First-principles data

1. aqueous oxidation of the Ge-H bond of Ge(GeH3)3-H (a cluster model of germanium) by H2O2 with F⁻, 3 further explicit waters, etchant at 1 mol/L, its parts already together, one-step oxidation: ωB97M-V/C-PCM//B3LYP-D4 (remark: this method missed its lab check; probably too high, as this functional overestimates saddles with a long O-O bond) ΔG‡ (separated-reactant reference), Ge-O and H-O formation with Ge-H and O-O rupture and H transfer, 25 °C 165.5 kJ/mol
2. NH3-assisted Al-N hydrolysis step in aqueous etching of AlN (modeled by the Al(OH)2(H2O)-NHAl(OH)2(H2O) cluster), 3 further explicit waters, etchant at 1 mol/L, hydrolysis: ωB97M-V/SMD//B3LYP-D4 (remark: this method missed its lab check; includes the metal's uptake of water; the metal may hold too few waters; forms with a further bridge, which can be much lower, were left out) activation free energy ΔG‡ for breaking the Al-N bond at 25 °C (referenced to infinitely separated reactants) 22.5 kJ/mol, ΔG_PC relative to isolated reactants (T = 25 °C) -72.0 kJ/mol
3. aqueous-phase hydrolysis of the Mo-O linkage by H3O⁺ in the MoO2(OH)-OMoO2OH cluster representing MoO3, no further explicit waters, etchant at 1 mol/L, hydrolysis: LC-ωPBE-D3(BJ)/SMD//B3LYP-D4 (remark: this method missed its lab check; in ωB97M-V/SMD it lies below a neighboring minimum, so is no barrier from that side; includes the metal's uptake of water; the metal may hold too few waters; with so few waters the separated reactants lie too high, so the etchant seems too reactive; forms with a further bridge, which can be much lower, were left out) activation free energy ΔG‡ for breaking the Mo-O bond at 25 °C (referenced to infinitely separated reactants) 39.4 kJ/mol